the second transition state in the aqueous oxidation of the Ge-Si bond of Ge(SiH3)(OH)2-SiH3 (a cluster model of SiGe) by H2O2 with NH3, 3 further explicit waters, etchant at 1 mol/L, its parts already together, multistep oxidation; at this point: Ge-Si breaks / ωB97M-V/SMD//B3LYP-D4 / Ge–Si(leaving group) Wiberg bond index: 0.33 / intrinsic atomic orbital partial charge on the central germanium atom: 0.54 e / charge of the departing Si atom in the intrinsic atomic orbital basis: 0.86 e